DFT results

Task: estimate the r2SCAN on HSE06 geometries result for the S_C–S_C complex in cubic diamond (carbon) (charge +1, spin 1/2, about C2h symmetry, nucleus: C with 4 C at 1.51 to 1.56 Å, 2.56 Å from the atom with the most spin, mean of 4 alike) (remark: in a test radical the isotropic part was over 25% off the all-electron value).
Answer: isotropic ¹³C hyperfine coupling a 9.84 MHz and axial ¹³C hyperfine coupling b (A∥ = a + 2b) 1.71 MHz